DFT results

With binary-encounter-Bethe (BEB) theory on Hartree-Fock orbitals with an ωB97M-V threshold, we obtain for gaseous Ga(CH2tBu)Cl2 (name: dichloro(neopentyl)gallium) (remark: not checked against measurements) a total electron-impact ionization cross section Q_ion(12 eV) of 0.194 Å², a total electron-impact ionization cross section Q_ion(15 eV) of 1.97 Å², a total electron-impact ionization cross section Q_ion(20 eV) of 6.85 Å², a total electron-impact ionization cross section Q_ion(30 eV) of 13.9 Å², a total electron-impact ionization cross section Q_ion(50 eV) of 19.9 Å² and a total electron-impact ionization cross section Q_ion(70 eV) of 21.3 Å².

With transition-state theory on r2SCAN+rVV10 with RPBE's prefactor, we obtain for a single Mo atom adsorbed on Fe(100) (remark: this method missed its lab check on barriers; the prefactor is assumed, and may be tenfold off) an adatom-surface atom exchange rate per path at 25 °C of 0.43 s⁻¹, an adatom-surface atom exchange rate per path at 100 °C of 140 s⁻¹, an adatom-surface atom exchange rate per path at 250 °C of 100000 s⁻¹ and an adatom-surface atom exchange rate per path at 400 °C of 3.9e+06 s⁻¹.